DFT results

Calculations on Sn4Cd2S3Te3 in P2/m with r2SCAN yield a formation energy of -0.33 eV/atom. With LDA, we obtain for Cu₈Ni₂RhRu in I4/mmm, No. 139 (remark: doubtful: it includes the strain energy of another functional's geometry) a formation energy of 0.12 eV/atom. Calculations on Hg4Zn4SeSTe6 in P1 with r2SCAN yield a formation energy of -0.38 eV/atom. Calculations on CrSrF₆ in R-3m, No. 166 with PBEsol yield a formation energy of -3.05 eV/atom. With optB88-vdW, we obtain for CrW₂TiN₂ in P4mm, No. 99 (remark: doubtful: it includes the strain energy of another functional's geometry) a formation energy of -0.91 eV/atom. Calculations on BiAg₂ScS₄ in P2/m, No. 10 with HSE06 yield a formation energy of -0.80 eV/atom. With HSE06+D3(BJ), we obtain for C₄H₄Cl₂HgN₂ in C2/c, No. 15 a formation energy of -0.12 eV/atom. Calculations on MnTe2 in P-3m1 with LDA (remark: doubtful: it includes the strain energy of another functional's geometry) yield a formation energy of -0.02 eV/atom. As measured, MnTe2 (cubic, Pa-3) has a formation enthalpy of -123.4 kJ/mol (298 K). With r2SCAN, we obtain for Al₂CuCo in Cmme, No. 67 a formation energy of -0.36 eV/atom. Calculations on CeAu2Ga2 in I4/mmm with PBEsol yield a formation energy of -0.57 eV/atom. With SCAN+rVV10, we obtain for HfMoNb in P3m1 a formation energy of -0.05 eV/atom. Calculations on Ni₅Pt₂Fe₃ in P4/mmm, No. 123 with WC (remark: doubtful: it includes the strain energy of another functional's geometry) yield a formation energy of -0.05 eV/atom. Calculations on SnSiP₂ in I-42d, No. 122 with LDA (remark: doubtful: it includes the strain energy of another functional's geometry) yield a formation energy of 0.03 eV/atom. Calculations on V₅S₂ in I4/mmm, No. 139 with rVV10 yield a formation energy of -0.56 eV/atom. With LDA, we obtain for Ge₂SnS₃ in P-3m1, No. 164 a formation energy of -0.48 eV/atom. With r2SCAN, we obtain for CuPdLa₂Sb₂O₂ in P-4m2, No. 115 a formation energy of -1.94 eV/atom. Calculations on Cu₃Li in Pm-3m, No. 221 with RPA@r²SCAN (remark: doubtful: it includes the strain energy of another functional's geometry) yield a formation energy of -0.02 eV/atom. Calculations on Co₅Ir in C2/m, No. 12 with SevenNet-l3i5 (machine-learned potential) yield a formation energy of 0.02 eV/atom. Calculations on NpPt2 in Fd-3m with LDA yield a formation energy of -0.39 eV/atom. With r2SCAN, we obtain for Ti3TaCo4Ga4 in Pmm2 (remark: doubtful: it includes the strain energy of another functional's geometry) a formation energy of -0.25 eV/atom. With r2SCAN, we obtain for Zr2FeRh in Fm-3m a formation energy of -0.46 eV/atom. Calculations on Ni₂Pd₂Pt₄Fe₁₁Mn in I4mm, No. 107 with r2SCAN yield a formation energy of -0.16 eV/atom. With HSE06, we obtain for W₂N₃I₃ in Pm, No. 6 (remark: doubtful: it includes the strain energy of another functional's geometry) a formation energy of 0.05 eV/atom. Calculations on PbSrSe₂ in P4/mmm, No. 123 with PET-OMat-S (machine-learned potential) yield a formation energy of -1.32 eV/atom.